Computed values

BiF3 (R-3c)
functional: r2SCAN meta-GGA
remark: or more
smallest separation ΔE_min to the next band for near-edge hole states: 3.00 eV
energy separation to the next band at the valence band maximum: 3.00 eV

BiTa3O10 (Pmm2)
functional: r2SCAN meta-GGA
smallest separation ΔE_min to the next band for near-edge hole states: 0.02 eV
energy separation between the VBM and the opposite-spin valence band edge: 0.00 eV

Y₃Sr₂N₃H₄ (I4/mmm, no. 139)
functional: r2SCAN meta-GGA
smallest separation ΔE_min to the next band for near-edge hole states: 0.00 eV
hole effective mass in the lightest direction: 0.36 m_e
energy separation between the VBM and the opposite-spin valence band edge: 0.00 eV
energy separation to the next band at the valence band maximum: 0.00 eV